Calculated properties

When Aem2 Bi2TeO5(100) on P63/mmc WSe2(0001) is calculated with r2SCAN+rVV10, the ideal work of separation is 0.329 J/m2, the shortest film–substrate distance is 3.30 angstrom and the interface dipole is -0.0138 eV.
We ran r2SCAN+rVV10 on the PtSe$_{2}$/PtSSe vdW heterojunction and found that its interlayer binding energy per unit area is 14.9 meV/Å², its interlayer spacing is 3.44 angstrom and its interface dipole is 0.0170 eV.
When I-4 ZnAl2Te4(100) on F-43m CdS(100) is calculated with r2SCAN+rVV10 with HSE06 band edges, the ΔE$_{v}$ (ZnAl$_{2}$Te$_{4}$ relative to CdS) is 1.18 eV and the ΔE$_{c}$ (ZnAl$_{2}$Te$_{4}$ relative to CdS) is 1.27 eV.
When the SnS/ZnPS$_{3}$ vdW heterojunction is calculated with r2SCAN+rVV10, the interlayer binding energy per unit area is 15.3 meV/Å², the interlayer spacing is 3.44 angstrom and the interface dipole is 0.0769 eV.
When Ta(110) on K$_{2}$O(111) is calculated with r2SCAN+rVV10 with HSE06 band edges (remark: this method failed a lab check: a barrier's change between two metals on one substrate), the n-type Schottky barrier height is 2.56 eV and the p-type Schottky barrier height is 0.651 eV.
When Bi on CdS(10-10) is calculated with r2SCAN with HSE06 band edges (remark: this method failed a lab check: a barrier's change between two contacts on one III–V crystal; this method failed a lab check: a barrier's change between two nitrides or other such compounds on Si or Ge), the n-type Schottky barrier height is 0.568 eV and the p-type Schottky barrier height is 1.60 eV.
When Pm-3m FeRh(110) on Fm-3m Au(100), fit 2 is calculated with r2SCAN+rVV10, the ideal work of separation is 3.20 J/m2, the shortest film–substrate distance is 2.67 angstrom and the ΔΦ (FeRh relative to Au) is -0.280 eV.
We ran r2SCAN+rVV10 with HSE06 band edges on R-3m Bi2Te3(0001) on P-3c1 Mg4Nb2O9(0001) and found that its ΔE$_{v}$ (Bi$_{2}$Te$_{3}$ relative to Mg$_{4}$Nb$_{2}$O$_{9}$) is 0.923 eV and its ΔE$_{c}$ (Bi$_{2}$Te$_{3}$ relative to Mg$_{4}$Nb$_{2}$O$_{9}$) is -4.06 eV.
When P-3m1 CaZn2As2(0001) on Fm-3m MgS(100) is calculated with r2SCAN+rVV10, the ideal work of separation is 0.657 J/m2, the shortest film–substrate distance is 2.48 angstrom and the interface dipole is 0.900 eV.
When CuInTe$_{2}$(110) on top of LaP(100), lattice match 2 is calculated with r2SCAN+rVV10, the ideal work of separation is 0.790 J/m2, the shortest film–substrate distance is 2.23 angstrom and the interface dipole is 1.18 eV.
We ran r2SCAN+rVV10 with HSE06 band edges on the YOBr/BiOBr vdW heterojunction (remark: this method failed a lab check: barrier for holes) and found that its ΔE$_{v}$ (BiOBr relative to YOBr) is 0.0985 eV.
When Ag(110) on top of Nb$_{4}$O$_{5}$(100) is calculated with r2SCAN+rVV10, the ideal work of separation is 1.86 J/m2, the shortest film–substrate distance is 2.62 angstrom and the ΔΦ (Ag relative to Nb$_{4}$O$_{5}$) is -0.0334 eV.
We ran r2SCAN+rVV10 on NiS(02$\bar{2}$1) on top of ZnF$_{2}$(110) and found that its shortest film–substrate distance is 1.98 angstrom and its interface dipole is -0.355 eV.
When the GaS/Sb$_{2}$Te$_{3}$ vdW heterojunction is calculated with r2SCAN+rVV10 with HSE06 band edges (remark: this method failed a lab check: barrier for holes), the ΔE$_{v}$ (Sb$_{2}$Te$_{3}$ relative to GaS) is 1.62 eV.
We ran r2SCAN+rVV10 on GaGeTe(0001) on top of Ba$_{2}$ZrO$_{4}$(001) and found that its ideal work of separation is 0.287 J/m2, its shortest film–substrate distance is 3.38 angstrom and its interface dipole is 0.517 eV.
We ran r2SCAN+rVV10 with HSE06 band edges on a RbErO$_{2}$(10$\bar{1}$4)/CuGaS$_{2}$(110) stack (remark: 4f levels left out) and found that its ΔE$_{v}$ (RbErO$_{2}$ relative to CuGaS$_{2}$) is -0.914 eV and its ΔE$_{c}$ (RbErO$_{2}$ relative to CuGaS$_{2}$) is 1.99 eV.